At the GGA-PBE level, tetragonal Cu2ScN2I (I-4m2, #119) shows a volume of 14.7 Å³ per atom.